Task: estimate the DFT-r2SCAN result for Zr₃C₂ in C2/m.
Answer: (ρλ)_max (worst transport axis) 26.5 ×10⁻¹⁶ Ω m²